Simulation summary

rutile GeO2 in #136
functional: SCAN
net magnetic moment: 0.00 μB per atom

P3Sc2Y2Zr in #107
functional: r2SCAN+rVV10
remark: the magnetic order is undecided
net magnetic moment: 0.00 μB per atom

InN2Y in #227
functional: r²SCAN
formation energy: -0.94 eV per atom

Cu3SF in P1
functional: r2SCAN+rVV10
magnetisation: 0.01 T
size of the spin polarisation at Fermi level: 4 %
lead of parallel spins over the best other order: -9 meV per magnetic atom

Zn4PF5 in P21
functional: r2SCAN+rVV10
net magnetic moment: 0.00 μB per atom

SbSe4Y in #11
functional: r2SCAN+rVV10
volume: 27.8 Å³ per atom

BaNNi(0 1 0) surface in #62
functional: r²SCAN
surface energy: 1.01 J/m²

Ir2NiO5 in #31
functional: r2SCAN+U
volume: 10.3 Å³ per atom

InTaV2 in #166
functional: r²SCAN
calculated band gap: 0.00 eV

Co2PdZn2 in #139
functional: r²SCAN
shear modulus: 64 GPa
Young's modulus: 169 GPa

Co9NbTa2 in #164
functional: r²SCAN
calculated band gap: 0.00 eV

BiInO3 in Pbam, (010) surface
functional: r²SCAN
surface energy: 0.95 J/m²

CaF2 in #162
functional: r2SCAN+U
density: 2.81 g/cm³
observed: CaF2 (CaF2 type, Fm-3m): density 3.18 g/cm³

Ba3V2O7 in P21/m
functional: r²SCAN
density: 5.91 g/cm³
energy above competing phases: 50 meV/atom
cohesive energy: 5.91 eV/atom

CoCuO4V in #74
functional: r2SCAN+U+rVV10
largest atomic moment: 2.61 μB
magnetisation: 0.00 T
lead of parallel spins over the best other order: -1 meV per magnetic atom

Pt3Ru2V5 in #10
functional: r²SCAN
largest atomic moment: 1.56 μB
magnetisation: 0.02 T
size of the spin polarisation at Fermi level: 9 %
lead of parallel spins over the best other order: -117 meV per magnetic atom

O4ScY in #2
functional: r²SCAN
calculated least direct gap: 3.94 eV

AgFe3Ru3 in #12
functional: r²SCAN
calculated band gap: 0.00 eV

Br3CCs4N in #160
functional: diffusion Monte Carlo on cohesion (with LDA's fixed nodes)
cohesive energy by diffusion Monte Carlo: 3.73 eV per atom

MnFe2Ru in P4/mmm, (001) surface
functional: r²SCAN
surface energy: 2.48 J/m²

CrRu7Si8 in #146
functional: r²SCAN
bulk modulus: 222 GPa

Na4O5Ru in #5
functional: r²SCAN
net magnetic moment: 0.00 μB per atom

MnPoO3 in R-3
functional: r2SCAN+U
net magnetic moment: 0.00 μB per atom

F2O3Si2 in #166
functional: G0W0@r2SCAN
calculated excess of the least direct gap over the band gap by G0W0, before the exciton: 0.00 eV